First-principles data

At the DD-r2SCANH with spin-orbit coupling level, Ba2HfSnO6 in P4/mmm shows a theoretical E_gap of 6.20 eV.
At the r²SCAN level, Pb₂Na₂CsF₇ in I4/mmm, #139 shows a theoretical E_gap of 3.67 eV.